Simulation summary

[optB88-vdW//r2SCAN+rVV10] amorphous HfO2 with 6.7 OH per nm², reaction O-[C6H15Si]* + Hf(NMe2)4 → O-Hf(NMe2)3* + [C6H15Si]NMe2 (Hf(NMe2)4 = tetrakis(dimethylamido)hafnium) at a full inhibitor layer of butyl(dimethylamino)dimethylsilane (bound by SiMe2(nBu)(NMe2) + H* → SiC6H15* + C2H7N; 2.5 per nm²), 1.19 nm² cell (remark: not checked against measurements; from a constrained structure, not a true saddle; one patch of a glass that a learned potential made): transition-state energy relative to the separated reactants = 3.26 eV, E_a from the adsorbed state = 4.33 eV
[r2SCAN+rVV10] methyl-terminated amorphous SiO2 with residual OH (2.8 Si-CH3 and 1.4 OH per nm²), a model of SiOCH, reaction O-H* + Mn(EtCp)2 → O-Mn(EtCp)* + EtCpH (Mn(EtCp)2 = bis(ethylcyclopentadienyl)manganese), 1.45 nm² supercell (remark: this method missed its lab check on barriers; one patch of a glass that a learned potential made; the gas's spin state is unsure; the slab may have a lower form): transition-state energy relative to the separated reactants = -0.67 eV
[optB88-vdW//r2SCAN+rVV10] TiN(100) (clean surface), reaction [C2H3O2]* + RuCpEt(CO)2 → [C2H3O2]Ru(C5H5)Et(CO)* + CO (RuCpEt(CO)2 = dicarbonyl(cyclopentadienyl)(ethyl)ruthenium) at a full inhibitor layer of acetic acid (bound by AcOH → C2H3O2* + ½ H2; 5.6 per nm²), 1.78 nm² supercell (remark: not checked against measurements; from a constrained structure, not a true saddle): transition-state energy relative to the separated reactants = 4.56 eV, E_a from the adsorbed state = 5.15 eV
[rev-vdW-DF2//r2SCAN+rVV10] W (110), bare, HfCl4 adsorbed on a full inhibitor layer of benzoic acid (bound by PhCOOH → C7H5O2* + ½ H2; 2.0 per nm²), less one molecule per cell,, 1.48 nm² supercell (remark: not checked against measurements): molecular adsorption energy (negative if bound) = -3.14 eV
[optB88-vdW//r2SCAN+rVV10] bare Cu(111), reaction Cu(dmap)2 → Cu(dmap)* + dmap* (Cu(dmap)2 = bis(1-dimethylamino-2-propoxo)copper), 1.48 nm² cell (remark: r2SCAN+rVV10 missed its lab check on barriers; a higher saddle may lie on the way; a lower, reacted state exists): E_a from the adsorbed state = 0.54 eV
[RPBE//r2SCAN+rVV10] Ru (0001), bare, reaction C6H15O3Si* → C6H14O3Si + H* at a full inhibitor layer of trimethoxy(propyl)silane (bound by Si(nPr)(OMe)3 → SiC6H15O3* + ½ H2; 1.9 per nm²), 1.57 nm² supercell (remark: r2SCAN+rVV10 missed its lab check on layers' densities and losses): reaction barrier = 0.77 eV, reaction energy before product desorption = 0.10 eV, ΔE_rxn (separated products) = -1.01 eV, ΔE_des (gaseous product) = -1.11 eV